DFT results

When tetragonal ordered Mg0.75Zn0.25Pd in I4/mmm is calculated with r²SCAN, the mean Bader basin volume (Mg) is 5.4 Å³, the mean Bader basin volume (Pd) is 23.1 Å³ and the mean Bader basin volume (Zn) is 12.8 Å³.
When orthorhombic Bi3EuO4Cl4 in Pmm2 is calculated with r2SCAN+rVV10, the mean Bader basin volume (Eu) is 15.4 Å³, the mean Bader basin volume (Bi) is 18.1 Å³, the mean Bader basin volume (O) is 11.8 Å³ and the mean Bader basin volume (Cl) is 25.7 Å³.
When half-Heusler PdYSb is calculated with r²SCAN, the mean Bader basin volume (Y) is 15.8 Å³, the mean Bader basin volume (Pd) is 23.2 Å³ and the mean Bader basin volume (Sb) is 32.1 Å³.
We ran r²SCAN on Co3Sn7 in Im-3m and found that its mean Bader basin volume (Co) is 14.5 Å³ and its mean Bader basin volume (Sn) is 21.3 Å³.
We ran r²SCAN on trigonal titanium niobium tin nitride Ti3NbSn2N2 in P3m1 and found that its mean Bader basin volume (Ti) is 10.0 Å³, its mean Bader basin volume (Nb) is 14.4 Å³, its mean Bader basin volume (Sn) is 25.2 Å³ and its mean Bader basin volume (N) is 11.6 Å³.
When rhombohedral cesium lead neptunium sulfide Cs3PbNp3S8 in R-3m is calculated with r2SCAN+rVV10, the mean Bader basin volume (Cs) is 37.7 Å³, the mean Bader basin volume (Pb) is 24.5 Å³, the mean Bader basin volume (Np) is 20.1 Å³ and the mean Bader basin volume (S) is 32.5 Å³.
We ran r²SCAN on Ca2IrZn3 in P63/mmc and found that its mean Bader basin volume (Ca) is 13.7 Å³, its mean Bader basin volume (Ir) is 27.9 Å³ and its mean Bader basin volume (Zn) is 18.7 Å³.
When tetragonal intermetallic NiPd9Pt2 in P4/mmm is calculated with r²SCAN, the mean Bader basin volume (Ni) is 11.2 Å³, the mean Bader basin volume (Pd) is 14.6 Å³ and the mean Bader basin volume (Pt) is 16.9 Å³.
When hexagonal calcium palladium antimonide Ca2Pd6Sb3 in P-62m is calculated with r²SCAN, the mean Bader basin volume (Ca) is 14.2 Å³, the mean Bader basin volume (Pd) is 21.2 Å³ and the mean Bader basin volume (Sb) is 24.9 Å³.
When monoclinic C9H7BrCl3N3 in P2_1 is calculated with r2SCAN+rVV10, the mean Bader basin volume (C) is 8.6 Å³, the mean Bader basin volume (H) is 6.5 Å³, the mean Bader basin volume (N) is 13.2 Å³, the mean Bader basin volume (Br) is 36.8 Å³ and the mean Bader basin volume (Cl) is 29.3 Å³.
We ran r²SCAN on orthorhombic barium calcium silicide BaCaSi in Pnma and found that its mean Bader basin volume (Ba) is 32.0 Å³, its mean Bader basin volume (Ca) is 16.6 Å³ and its mean Bader basin volume (Si) is 50.6 Å³.
When hexagonal Hg2KO2I in P6_222 is calculated with r2SCAN+rVV10, the mean Bader basin volume (K) is 19.5 Å³, the mean Bader basin volume (Hg) is 25.0 Å³, the mean Bader basin volume (O) is 15.1 Å³ and the mean Bader basin volume (I) is 46.3 Å³.
We ran r²SCAN on SrBi3CuS6 in Pmc21 and found that its mean Bader basin volume (Sr) is 18.5 Å³, its mean Bader basin volume (Bi) is 22.7 Å³, its mean Bader basin volume (Cu) is 14.1 Å³ and its mean Bader basin volume (S) is 27.1 Å³.
We ran r2SCAN+rVV10 on triclinic C22H22CuN8O4 in P-1 and found that its mean Bader basin volume (Cu) is 11.3 Å³, its mean Bader basin volume (C) is 9.1 Å³, its mean Bader basin volume (O) is 13.7 Å³, its mean Bader basin volume (N) is 13.8 Å³ and its mean Bader basin volume (H) is 6.3 Å³.
When tetragonal calcium platinum zinc germanide Ca2PtZn4Ge3 in P-4m2 is calculated with r²SCAN, the mean Bader basin volume (Ca) is 14.0 Å³, the mean Bader basin volume (Pt) is 24.8 Å³, the mean Bader basin volume (Zn) is 15.6 Å³ and the mean Bader basin volume (Ge) is 23.4 Å³.
We ran r²SCAN on trigonal Ag2La2GeSi in P3m1 and found that its mean Bader basin volume (La) is 22.8 Å³, its mean Bader basin volume (Ag) is 23.0 Å³, its mean Bader basin volume (Ge) is 26.1 Å³ and its mean Bader basin volume (Si) is 25.7 Å³.